Formula & Space group & Case & Functional & Remark & Result & measured \\
\hline
barium strontium sulfide Ba2SrS3 & Immm & - & DFT (PBEsol) & - & calculated band gap 2.08 eV & - \\
D019 WCo3 & P6_3/mmc & -3% biaxial strain in the (10-10) plane & r2SCAN meta-GGA & - & lattice constant c 3.986 Å; density 13.70 g/cm³; mean distance to the nearest neighbour 2.423 Å; shortest distance from W to its first shell of neighbours 2.452 Å; longest distance from W to its first shell of neighbours 2.556 Å; strain normal to the (10-10) plane 2.295 % & unstrained WCo3 (Ni3Sn type (D0_19), P63/mmc): a = 5.13, c = 4.13 Å (X-ray diffraction) \\
PdSe2I6 & P-1 & at 4 GPa & rVV10 & - & lowest optical phonon at the zone centre (negative if imaginary) 36.83 cm⁻¹ & - \\
rock-salt barium monotelluride & - & - & r2SCAN meta-GGA & - & lattice constant a 7.062 Å; density 4.997 g/cm³; mean distance to the nearest neighbour 3.531 Å; shortest distance from Ba to its first shell of neighbours 3.531 Å; longest distance from Ba to its first shell of neighbours 3.531 Å & a = 6.99 Å (rock-salt, 298 K), density = 5.13 g/cm³ (298 K) \\
Ag-Pt-Cu-Al compound Ag2PtCuAl2 & C2 & - & r2SCAN meta-GGA & doubtful: the cells may differ in a second way, such as a distortion that only some of them made, so their differences needn't come from the stated change & density 9.496 g/cm³ & - \\
SrSc2O4 & P21/m & - & HSE06 hybrid DFT & - & calculated band gap 5.69 eV & - \\
potassium hexafluoroosmate(V) & R-3m & - & HSE12 & - & calculated band gap 4.32 eV & - \\
Sc-Ru-Ni compound Sc2RuNi & P4/mmm & at 20 GPa & SevenNet-0 (machine-learned potential) & without LO-TO splitting & highest zone-center phonon frequency 295 cm-1 & - \\
strontium calcium tin selenide SrCaSn4Se6 & C2/m & - & rMS-RPBEl & - & hole mass (harmonic mean over directions) 0.156 m_e; energy of mixing from CaSn2Se3 and SrSn2Se3 in the Immm structure -1.844 meV/atom & - \\
calcium zinc aluminum silicide CaZn2AlSi & Imm2 & - & HSE06 hybrid DFT & without LO-TO splitting & highest zone-center phonon frequency 365 cm-1 & - \\
Hf-Ru-Ni-Al compound HfRuNiAl & F-43m & - & mBEEF & - & volume 14.2 Å³/atom & - \\
nickel platinum germanide NiPtGe & F-43m & - & r2SCAN meta-GGA & - & density 12.05 g/cm³; mean distance to the nearest neighbour 2.444 Å; lattice constant a 5.645 Å; mean distance from the Ni site to its 4 nearest neighbours 2.444 Å & - \\
La2Rh & R-3m & - & r2SCAN meta-GGA & - & lowest optical phonon at the zone centre (negative if imaginary) 61.88 cm⁻¹ & - \\
Nb3C2As & P6_3/mmc & - & DFT (PBEsol) & - & density of states within about 0.4 eV of the Fermi level 0.488 states/eV per atom; shear modulus (Hill average) 133.2 GPa; Young's modulus (Hill average) 336.8 GPa; elastic constant C11 381.1 GPa; elastic constant C12 110.6 GPa; elastic constant C13 198.1 GPa & - \\
Al2Sn2Se3S & Fmm2 & - & DFT-LDA & - & calculated band gap 0.00 eV & - \\
Sr2GeSe3 & P-3m1 & - & DFT (PBEsol) & - & hole mass (harmonic mean over directions) 0.887 m_e; shear modulus (Hill average) 30.79 GPa; Young's modulus (Hill average) 76.86 GPa; elastic constant C11 88.06 GPa; elastic constant C12 24.40 GPa & - \\